Simulation summary

| crystal | space group | case | functional | magnetic moment on the Si atom [Bohr magnetons] |
|---|---|---|---|---|
| Co | Fm-3m | Si solute atom at the (111) surface, Si dopant occupying a surface Co lattice site in the middle of the terrace, one dopant per 7.3 Å step length, non-reconstructed (332) vicinal slab, 11.3 Å terraces, close-packed B-step with a triangular microfacet | DFT (PBEsol) | 0.1 |